[DFT (LDA)] perovskite SrIrO3 [Pnma], (100) surface, 8.4 Å film (remark: doubtful: the cells may differ in a second way, such as a distortion that only some of them made, so their differences needn't come from the stated change): density of states within about 0.2 eV of the Fermi energy = 0.627 states/eV per atom
[DFT (r2SCAN)] Cl₃TlZn [C2/m], (001) slab, t_film = 14.6 Å: surface formation energy = 0.08 J m⁻²
[GAM] Fe3Al [I4/mmm]: magnetic moment per atom = 1.79 μB/atom; vs experiment: Fe3Al (Fm-3m): saturation moment per atom 1.3 μB
[hybrid DFT (HSE06)] Cd₄Se₂Te₃Zn [Imm2], (010) slab, t_film = 6.6 Å: ionization potential (IP) = 5.73 eV
[DFT (PBEsol)] CaNbO₄ [P1̄] (remark: doubtful): effective mass of electrons = 2.29 m_0
[r2SCAN+D3(BJ)] tantalum diselenide [R3̄m], sheet, thickness 1 layer: formation enthalpy = -0.80 eV per atom
[hybrid DFT (HSE06)] AsPSb₂Zr₄ [P3̄m1], neutral missing zirconium atom (3-fold site), 32-atom simulation cell: density of states within about 0.4 eV of the Fermi energy = 0.365 states/eV per atom
[optB88-vdW] Ca₂S₄Sn [Ama2], neutral tin antisite on the calcium site (5-fold site), 28-atom supercell, elemental reference states (remark: doubtful: it includes the strain energy of another functional's geometry): formation energy = 3.69 eV
[DFT (r2SCAN)] GaSrZn [P6₃/mmc]: lattice parameter a = 4.440 Å, cell length c = 8.872 Å, ρ = 4.883 g/cm³, mean nearest-neighbour distance = 2.839 Å, separation of the closest pair of atoms = 2.564 Å
[AM05] Ca₃Ge₂In₃Ir [P31m], germanium-site arsenic, 1 out of 6: density of states within about 0.4 eV of the Fermi energy = 0.502 states/eV per atom
[vdW-DF-cx] SSe₇Zn₈ [R3m], neutral sulfur antisite on the selenium site (site 1 of 7), 48-atom supercell, elemental reference states (remark: doubtful: it includes the strain energy of another functional's geometry): formation energy = -0.44 eV
[PET-OMat-S (machine-learned potential)] O₄SbSc [I4₁md], neutral scandium antisite on the antimony site, 24-atom supercell, elemental reference states: formation energy = -1.79 eV
[DFT (r2SCAN)] Nb₂Ru [P3̄m1], (112̄0) slab, t_film = 9.0 Å: density of states within about 0.2 eV of the Fermi energy = 0.810 states/eV per atom
[DFT (PBEsol)] NiV₅ [Cmmm], (010) slab, t_film = 6.0 Å: surface formation energy = 3.22 J m⁻²
[DFT (LDA)] HfTi7N8 [Cmmm], neutral N interstitial, 32-atom cell: density of states within about 0.4 eV of the Fermi energy = 0.385 states/eV per atom
[DFT (PBEsol)] Nb₂Ta₉ [C2/m]: atomic volume = 17.6 A^3/atom
[r2SCAN+rVV10+SOC] Ag₄La₅Y [P4/mmm], (101) slab, t_film = 11.0 Å (remark: doubtful: it includes the strain energy of another functional's geometry): surface formation energy = 1.16 J m⁻²
[DFT (PBEsol)] Co3N [P6322], As substituting for Co, 1 in 18: density of states within about 0.4 eV of the Fermi energy = 1.196 states/eV per atom, spin polarisation near the Fermi level = -38.43 %, total spin moment ms of the cell = 11.04 μB, maximum spin magnetic moment on a single atom = 1.026 μB
[DFT (r2SCAN)] Ag₂Ga₂Se₃Te [C2]: lattice parameter a = 12.71 Å, lattice parameter b = 6.048 Å, cell length c = 6.173 Å
[DFT (r2SCAN)] La₂Ni₄PdSb₃ [P4̄m2], neutral nickel antisite on the antimony site (4-fold site), 30-atom simulation cell: average outward relaxation of the first-neighbor shell around the defect = -0.026 Å, largest displacement of a host atom = 0.259 Å
[DFT (PBEsol)] Al₄Ba₂GaSi₃ [P4̄m2], neutral gallium antisite on the aluminum site (site 2 of 3), 30-atom simulation cell: density of states within about 0.4 eV of the Fermi energy = 0.363 states/eV per atom
[HISS] calcium nitride hydride [R3̄m], (112̄0) slab, t_film = 7.1 Å: electron affinity (EA) = 1.25 eV
[PET-OMat-S (machine-learned potential)] MgPb₄S₄Se₄Sn₂Zn [Pm]: largest normal-mode wavenumber at the simulation cell's Brillouin-zone center = 272.4 cm⁻¹
[SevenNet-0 (machine-learned potential)] Pt₂ScSi [Cmcm]: atomic volume = 16.2 A^3/atom
[HSEsol] La2Pd6P, (0001) film, about 11 Å thick (on the ordered crystal's own axes), with Cu for the outermost Pd (remark: doubtful: this k-mesh is coarse for a metal): workfunction = 3.71 eV
[BEEF-vdW] Ba₂Ga₃SiZn₄ [P4̄m2], neutral missing zinc atom (site 3 of 3), 30-atom supercell, elemental reference states (remark: doubtful: it includes the strain energy of another functional's geometry): formation energy = 0.80 eV
[hybrid DFT (HSE06)] C₃PZr₄ [P6₃/mmc], neutral missing carbon atom (site 1 of 2), 48-atom simulation cell: density of states within about 0.4 eV of the Fermi energy = 0.194 states/eV per atom
[DFT (PBEsol)] S₃Ta₂, (110) film, ~11 Å thick, outermost Ta replaced by Nb: ionization potential (IP) = 3.04 eV
[DFT (r2SCAN)] Co₅GeMn₆ [Cmmm], (010) slab, t_film = 18.1 Å: magnetic moment per atom = 2.34 μB/atom
[DFT (r2SCAN)] PdCuZn2 [P4/mmm]: density of states within about 0.4 eV of the Fermi energy = 0.311 states/eV per atom
[HSEsol] barium zirconate [R3̄c], (101̄0) slab, t_film = 3.4 Å: theoretical lowest direct bandgap = 4.996 eV; vs experiment: bulk BaZrO3 (cubic perovskite, Pm-3m): smallest direct gap 5.3 eV (Γ-Γ)
[hybrid DFT (HSE06)] Hf5N4 [I4/m], (100) surface, 14.2 Å film: density of states within about 0.2 eV of the Fermi energy = 0.361 states/eV per atom